DFT results

According to hybrid DFT (HSE06), α-SnS (under biaxial strain of +1.5% in the (001) plane) has a distance from Sn to its farthest first-shell neighbor of 2.664 angstrom and a perpendicular strain ε⊥ along the (001) normal of -1.937 %.

According to DFT (r2SCAN), SnPbGe₂ (space group Pmc2₁) (under biaxial strain of +0.8% in the (001) plane) has a distance from Sn to its farthest first-shell neighbor of 2.681 angstrom and a perpendicular strain ε⊥ along the (001) normal of -0.300 %.

At the DFT (r2SCAN) level, Sn₅Ge₄Si (space group Imm2) (P = 2 GPa) shows a distance from Sn to its farthest first-shell neighbor of 2.749 angstrom and a change in cell volume of -3.309 %.

At the DFT (r2SCAN) level, PbCdSn₂Se₄ (space group P2/m) (-1.5% strain applied along the [100] axis) shows a distance from Sn to its farthest first-shell neighbor of 3.055 angstrom.

At the r2SCAN+rVV10 level, NaSnBr₃ (space group Cmc2₁) (under biaxial strain of +1% in the (010) plane) shows a distance from Sn to its farthest first-shell neighbor of 3.283 angstrom and a perpendicular strain ε⊥ along the (010) normal of -0.923 %.

At the DFT (PBEsol) level, CoAu2CuSn2 (space group Immm) (remark: not the ground state) shows a distance from Sn to its farthest first-shell neighbor of 2.855 angstrom.

According to r2SCAN+D3(BJ), IrSnSe4 (space group C2/m) (+1.6% biaxial strain in the (100) plane) has a distance from Sn to its farthest first-shell neighbor of 2.739 angstrom and a perpendicular strain ε⊥ along the (100) normal of -1.079 %.

At the DFT (r2SCAN) level, SnSi7 (space group Pmm2) (at 1 GPa) shows a distance from Sn to its farthest first-shell neighbor of 2.558 angstrom and a change in cell volume of -1.111 %.

According to r2SCAN+rVV10, SnBr₂ (space group C2/m) (+1.5% strain applied along the [100] axis) has a distance from Sn to its farthest first-shell neighbor of 3.048 angstrom.

At the rVV10 level, Sn₂ZrF₈ (space group C2/m) (under biaxial strain of +1.2% in the (001) plane) shows a distance from Sn to its farthest first-shell neighbor of 2.474 angstrom and a perpendicular strain ε⊥ along the (001) normal of -1.667 %.

According to DFT (r2SCAN), In₂SnBi₂ (space group C2/m) (under biaxial strain of -1% in the (100) plane) has a distance from Sn to its farthest first-shell neighbor of 3.794 angstrom and a perpendicular strain ε⊥ along the (100) normal of 1.104 %.

At the r2SCAN+rVV10 level, SnTe (space group Pnma) (P = 2 GPa) shows a distance from Sn to its farthest first-shell neighbor of 2.980 angstrom and a change in cell volume of -6.586 %.

According to DFT (r2SCAN), Si₄GeSn₃ (space group P2) (+2.4% strain applied along the [001] axis) has a distance from Sn to its farthest first-shell neighbor of 2.737 angstrom and an average strain perpendicular to the loading direction of -0.655 %.

At the DFT (r2SCAN) level, Na2Li2SnO4 (space group C2/m) (+3% uniaxial strain along [100]) shows a distance from Sn to its farthest first-shell neighbor of 2.145 angstrom and an average strain perpendicular to the loading direction of -0.389 %.

At the DFT (r2SCAN) level, Ca₂SnSe₂S (space group Imm2) (under biaxial strain of +2.25% in the (001) plane) shows a distance from Sn to its farthest first-shell neighbor of 3.039 angstrom and a perpendicular strain ε⊥ along the (001) normal of -1.425 %.

At the r2SCAN+rVV10 level, SnSTe (space group C2/m) (under biaxial strain of -0.8% in the (100) plane) shows a distance from Sn to its farthest first-shell neighbor of 2.899 angstrom and a perpendicular strain ε⊥ along the (100) normal of 0.814 %.